Simulation summary

## monoclinic ordered Mg0.2Cd0.8Se0.4Te0.6 (space group Cm, monoclinic), neutral Cd-site vacancy (VCd) (next to 3 Se and 1 Te), periodic cell with 30 atoms
DFT-PBEsol results
remark: doubtful: the moment doesn't fit the electron count, so bands are partly filled on this k-mesh
total spin moment per cell: 0.509 μ_B
largest local spin magnetic moment μ_spin: 0.079 μ_B